1. hydroxylated m-HfO<sub>2</sub>(001) surface at a bridging OH coverage of 7.6 nm⁻², band of the bend of OH bonded to two Hf (the 3rd highest in wavenumber of 3 such; 2 modes per cell) at the reacting site after the step O-H* + SiMe3(NMe2) → O-SiMe3* + HNMe2, supercell cross-section 1.1 nm²: GGA-PBEsol (remark: not checked against measurements; the product may have lower forms; rough, from few k-points) IR intensity per cell summed over both in-plane directions 330 km/mol
2. gas-phase reaction SnMe3(Me-amd) → SnMe3 + Me-amd, Me-amd: N,N'-dimethylacetamidinato: a collision-limit estimate on ωB97M(2)//PBE0-D3(BJ) (remark: not checked against measurements) log10 of an upper bound on the high-pressure rate constant in s⁻¹ at 200 °C -15.1, log10 of an upper bound on the high-pressure rate constant in s⁻¹ at 300 °C -9.0, log10 of an upper bound on the high-pressure rate constant in s⁻¹ at 400 °C -4.7
3. α-Ga2O3 [R-3c], interstitial Cl: DD-RSH-CAM (remark: a lower state may be missing; a further charge may be stable; this method missed its lab check) highest stable charge state 5 e
4. gas-phase protolysis Pt(CH3)2(cod) + HCl → Pt(CH3)(cod)Cl + CH4, cod: 1,5-cyclooctadiene: r2SCAN-D4//ωB97X-D3(BJ) (remark: the same calculation in ωB97M-V missed its lab check on transition metals' reaction enthalpies) reaction enthalpy ΔH<sub>r</sub> (298 K) -126.7 kJ mol⁻¹
5. α-cristobalite SiO2(101) with 4.9 single silanols per nm², band of the scissor of SiH2 bonded to two O (one mode per cell) at the reacting site after the step O-SiH3* + H2O → O-SiH2(OH)* + H2 (earlier: SiH3(NiPr2) binds at O-H and loses NiPr2 as HNiPr2), 1.6 nm² cell: GGA-PBEsol (remark: such values missed their lab check in r2SCAN+rVV10; the product may have lower forms) harmonic frequency 927 cm^-1
6. germanium-doped 4H-SiC (P6_3mc) containing 1.3×10²¹ cm⁻³ of substitutional Ge_C (2.78% of that sublattice), periodically repeated neutral dopants, k site coordinated by 4 Si, r2SCAN lattice constants of the pristine host, site symmetry 3m, no SOC: r²SCAN (remark: not checked against measurements; another form is close in energy, and other methods may prefer it; the valence band edge is ill-defined) calculated mean energy of the second-lowest impurity band in the gap (above the valence band edge) 0.45 eV, calculated bottom of the second-lowest impurity band in the gap (above the valence band edge) 0.12 eV, calculated top of the second-lowest impurity band in the gap (above the valence band edge) 0.68 eV, filling of the second-lowest impurity band in the gap 100 %, share on Ge of the second-lowest impurity band in the gap 26 %, share on Ge's neighbors of the second-lowest impurity band in the gap 18 %
7. wurtzite ZnO, Mn atom occupying a Zn lattice site: HSE06 (remark: less sure for a partly filled d or f shell; the host's gap may be too narrow; this method missed its lab check) trap level E<sub>t</sub> − E<sub>v</sub> (+/0) 1.11 eV, trap depth E<sub>c</sub> − E<sub>t</sub> (+/0) 1.43 eV
8. amorphous oxide of In and Ga in the atomic ratio 1:1, O atom (bonded to 1 In and 2 Ga; 3.42 Å from the defect) at an O vacancy (charge 0; the missing O was bonded to 2 In and 1 Ga; nearest metals In at 1.8 Å, In at 2.3 Å, Ga at 3.0 Å, Ga at 3.1 Å and Ga at 3.3 Å): r²SCAN (remark: not checked against measurements; a learned potential made the glass; with the core hole its sign may differ) initial-state O 1s core-level shift (CLS) from the mean O binding energy in the defect-free film -0.13 eV, O 1s binding energy shift without final-state effects, relative to the same atom in the absence of the defect 0.08 eV
9. InAs (space group F-43m) doped with Cd to 1.1×10²¹ cm⁻³ (6.25% substitution of In), neutral dopant repeated periodically, cell clamped at the dopant-free r2SCAN+rVV10 lattice, SO coupling ignored: r²SCAN (remark: not checked against measurements) Fermi energy measured down from the top of the valence band in the dopant-free host with as many holes and a uniform neutralizing background 0.280 eV
10. Ge1 Si3 [#115], interstitial Li atom, ordered alloy: r²SCAN (remark: may be far off, from a poor partition) QTAIM charge of the Li atom with the defect in the +1 charge state 0.86 e
11. bare α-Al2O3(0001), ordered monolayer of the amine C8H19N (R-NH2 → RNH2*, R = octyl), 2.56 molecules per nm², 1 per cell: rev-vdW-DF2 tail gauche bond count 0 per cell, mean molecule–substrate bond count 1 per molecule, bond length between the molecule's anchoring N atom and the substrate Al 1.98 Å
12. adsorbed CH<sub>3</sub>NC on Ir(111): RPBE//rev-vdW-DF2 (remark: the same calculation in rev-vdW-DF2 missed its lab check) ΔE<sub>f</sub> (vs. CH<sub>4</sub>(g), NH<sub>3</sub>(g), H<sub>2</sub>(g)) 2.71 eV
13. otherwise clean GaAs(001)-β2(2×4) surface, reaction H* → H(g) (desorption of a radical) at a surface As atom, a neighbouring As bears nothing, the dimer is a top one, 2.55 nm² cell: RPBE//r2SCAN+rVV10 (remark: not checked against measurements) E<sub>des</sub> 1.59 eV
14. gaseous SiEtCl3, name: trichloro(ethyl)silane: binary-encounter-Bethe (BEB) theory on Hartree-Fock orbitals with an ωB97M-V threshold (remark: not checked against measurements) peak total electron-impact ionisation cross-section 16.7 Å², electron energy at the ionization cross section maximum 72 eV
15. Mo1 P1 [#187], free-standing (0001) nanofilm (thickness 1.75 nm), 11 atomic layers thick, P-terminated top and bottom, current in the [11-20] direction at 300 K: RPBE on rescaled r2SCAN geometries (remark: not checked against measurements) Sharvin conductance per unit width 11.7 G₀/nm, Sharvin conductance per unit area 0.515 ×10¹⁵ S/m², Sharvin conductance per unit area relative to the bulk value 0.853, σ/σ<sub>bulk</sub> in the constant relaxation time approximation with τ = τ<sub>bulk</sub> 0.543
16. surface reaction CCHCHC(C)C_ads → CCHCHCC_ads + C<sub>ads</sub> over Ru(0001): optB88-vdW//rev-vdW-DF2 (remark: the same calculation in rev-vdW-DF2 missed its lab check) forward activation barrier from the adsorbed reactant 0.90 eV